DFT results

| Crystal | Symmetry | Case | Method | Remark | Result |
|---|---|---|---|---|---|
| Li6La2C2SeS | Cm | - | r2SCAN meta-GGA | doubtful: it includes the strain energy of another functional's geometry | energy of mixing from Li3LaCS and Li3LaCSe in the P3m1 structure 2.754 meV/atom |
| YSi2TaO8 | I-4m2 | neutral Ta-on-Si antisite (site 2 of 2), 36-atom cell | DFT (PBE) | - | net spin moment of the cell 1 μB; largest spin moment on one atom 0.225 μB |